- Hf2Zr2O in P4/mmm: MACE-MPA-0 (machine-learned potential) arithmetic mean of the Voigt and Reuss shear moduli 58.55 GPa, VRH Young's modulus 152.7 GPa, elastic tensor component C11 168.3 GPa, elastic tensor component C12 94.49 GPa, elastic tensor component C13 111.8 GPa, elastic tensor component C33 208.0 GPa
- Sn2ZrSe6 in R-3, rhombohedral: r2SCAN+D3(BJ) arithmetic mean of the Voigt and Reuss shear moduli 16.90 GPa, VRH Young's modulus 42.75 GPa, elastic tensor component C11 95.85 GPa, elastic tensor component C12 31.86 GPa, elastic tensor component C13 10.99 GPa
- BiSc2NaO6 in R3, rhombohedral: DFT (PBEsol) arithmetic mean of the Voigt and Reuss shear moduli 56.97 GPa, VRH Young's modulus 147.8 GPa, elastic tensor component C11 215.8 GPa, elastic tensor component C12 102.9 GPa, elastic tensor component C13 71.92 GPa
- Sc2InYN4 in P4mm: PET-OMAD-S+D3(BJ) (machine-learned potential) arithmetic mean of the Voigt and Reuss shear moduli 128.3 GPa, VRH Young's modulus 314.8 GPa, elastic tensor component C11 385.7 GPa, elastic tensor component C12 91.26 GPa, elastic tensor component C13 108.6 GPa, elastic tensor component C33 341.1 GPa
- Ti6As in P-31m, trigonal: PET-OMAD-S (machine-learned potential) arithmetic mean of the Voigt and Reuss shear moduli 31.39 GPa, VRH Young's modulus 85.34 GPa, elastic tensor component C11 172.2 GPa, elastic tensor component C12 74.25 GPa, elastic tensor component C13 63.35 GPa, elastic tensor component C33 164.0 GPa
- GePbCSn in P-4m2, tetragonal: MACE-MPA-0 (machine-learned potential) arithmetic mean of the Voigt and Reuss shear moduli 20.37 GPa, VRH Young's modulus 54.73 GPa, elastic tensor component C11 85.41 GPa, elastic tensor component C12 34.10 GPa, elastic tensor component C13 50.15 GPa, elastic tensor component C33 86.93 GPa
- SnAlAgTe2S2 in C2, monoclinic: MACE-MPA-0+D3(BJ) (machine-learned potential) arithmetic mean of the Voigt and Reuss shear moduli 12.56 GPa, VRH Young's modulus 33.53 GPa, maximum phonon frequency at Γ (simulation cell) 413.2 1/cm, alloy formation enthalpy from the I-4 parent compounds AgAlSnTe4 and AgAlSnS4 23.78 meV/atom, Poisson's ratio (Hill) 0.335, speed of sound (longitudinal, polycrystalline) 3.204 km/s
- Pt2Ti in Cmcm, orthorhombic: MACE-MPA-0 (machine-learned potential) arithmetic mean of the Voigt and Reuss shear moduli 63.17 GPa, VRH Young's modulus 171.2 GPa, Poisson's ratio (Hill) 0.355, speed of sound (longitudinal, polycrystalline) 4.252 km/s, polycrystalline transverse sound velocity 2.015 km/s, θ_D^el 270.2 K
- Sr2Mg2Pd2SnGe3 in C2: PET-OMat-S (machine-learned potential) arithmetic mean of the Voigt and Reuss shear moduli 30.90 GPa, VRH Young's modulus 78.65 GPa, maximum phonon frequency at Γ (simulation cell) 271.6 1/cm, alloy formation enthalpy from the I-4m2 parent compounds SrMgPdGe2 and SrMgPdSn2 4.528 meV/atom, Poisson's ratio (Hill) 0.273, speed of sound (longitudinal, polycrystalline) 4.152 km/s
- A15 GaMo3: PET-OMAD-S (machine-learned potential) arithmetic mean of the Voigt and Reuss shear moduli 122.3 GPa, VRH Young's modulus 311.8 GPa, elastic tensor component C11 444.1 GPa, elastic tensor component C12 124.2 GPa, elastic tensor component C44 102.1 GPa, Poisson's ratio (Hill) 0.275
- MgCu2SiTe4 in I-42m: PET-OMAD-S (machine-learned potential) arithmetic mean of the Voigt and Reuss shear moduli 17.43 GPa, VRH Young's modulus 46.93 GPa, elastic tensor component C11 65.93 GPa, elastic tensor component C12 42.90 GPa, elastic tensor component C13 44.58 GPa, elastic tensor component C33 62.40 GPa
- InBNP in P3m1, trigonal: PET-OMAD-S (machine-learned potential) arithmetic mean of the Voigt and Reuss shear moduli 65.23 GPa, VRH Young's modulus 167.9 GPa, elastic tensor component C11 229.3 GPa, elastic tensor component C12 72.79 GPa, elastic tensor component C13 66.32 GPa, elastic tensor component C33 325.0 GPa
- TaAlCa2O6 in Fm-3m, cubic: SevenNet-0+D3(BJ) (machine-learned potential) arithmetic mean of the Voigt and Reuss shear moduli 100.5 GPa, VRH Young's modulus 255.1 GPa, elastic tensor component C11 325.2 GPa, elastic tensor component C12 113.5 GPa, elastic tensor component C44 97.08 GPa, Poisson's ratio (Hill) 0.269
- Al3PtRu2 in Cmmm, orthorhombic: PET-OMat-S (machine-learned potential) arithmetic mean of the Voigt and Reuss shear moduli 106.0 GPa, VRH Young's modulus 269.1 GPa, Poisson's ratio (Hill) 0.270, speed of sound (longitudinal, polycrystalline) 5.911 km/s, polycrystalline transverse sound velocity 3.321 km/s, θ_D^el 459.0 K
- CuCs5O2Te in P4/mmm, tetragonal: MACE-MPA-0 (machine-learned potential) arithmetic mean of the Voigt and Reuss shear moduli 8.23 GPa, VRH Young's modulus 21.71 GPa, elastic tensor component C11 33.99 GPa, elastic tensor component C12 12.84 GPa, elastic tensor component C13 12.52 GPa, elastic tensor component C33 36.33 GPa
- GaMg2Ge in Amm2, orthorhombic: PET-MAD-S 1.6 (machine-learned potential) arithmetic mean of the Voigt and Reuss shear moduli 32.38 GPa, VRH Young's modulus 81.67 GPa, Poisson's ratio (Hill) 0.261, speed of sound (longitudinal, polycrystalline) 4.974 km/s, polycrystalline transverse sound velocity 2.829 km/s, θ_D^el 347.3 K